Simulation summary

Q: What does HSE06+D3 give for a free-standing 2D crystal of boron monoselenide (BSe) (space group Fmm2) (3L)?
A: The E_vac − E_CBM is 2.75 eV.